{"formula": "a-SiO2 with a surface OH coverage of 4.1 per nm²", "case": "reaction [C4H7O2]* + Ru(EtCp)2 → EtCp* + [C4H7O2]Ru(EtCp) (Ru(EtCp)2 = bis(ethylcyclopentadienyl)ruthenium) at a full inhibitor layer of butanoic acid (bound by nPrCOOH + OH* → C4H7O2* + H2O; 3.4 per nm²), 1.45 nm² supercell, gas pressure 10 Pa", "xc": "transition-state theory on rev-vdW-DF2//r2SCAN+rVV10", "remark": "not checked against measurements; a higher saddle may lie on the way; from a constrained structure, not a true saddle; one patch of a glass that a learned potential made; the slab has a lower form; with estimated vibrations", "log10 of the rate constant of the reaction from the adsorbed state in s⁻¹ (250 °C)": -27.6}